formula  case  functional  remark  result
thermal ALD of Ir on Ir(111) from IrCl3, then AlH3(N(CH3)3)  doses: 10 Pa for 2 s then 100 Pa for 10 s, with 5 s purges  a mean-field microkinetic model on optB88-vdW//rev-vdW-DF2 (worse than guessing on published processes)  this model missed its lab check; some by-products' volatility is assumed; unlimited, CVD-like growth from an endless supply of gas, off the film's composition, with solid C favoured; the co-reactant alone keeps depositing its own metal  net Ir growth per cycle at 300 °C 37 atoms/nm²; net Ir growth per cycle at 400 °C 710 atoms/nm²
Ir(CH$_2$CHCH$_2$)(CO)$_3$–purge–Si$_2$H$_6$–purge sequence for thermal ALD of IrSi on the Si-terminated IrSi(011) substrate (lattice constants b < a < c)  doses: 10 Pa for 2 s then 100 Pa for 10 s, with 5 s purges  a mean-field microkinetic model on RPBE//rev-vdW-DF2 (worse than guessing on published processes)  this model missed its lab check; growth from the precursor alone may be false; the model has no sink for the precursor's carbon, so any that stays limits growth; unlimited, CVD-like growth from an endless supply of gas, off the film's composition, with solid C favoured; the amount may depend on the film's assumed reach  net Ir growth per cycle at 300 °C 12 atoms/nm²; net Si growth per cycle at 300 °C 21 atoms/nm²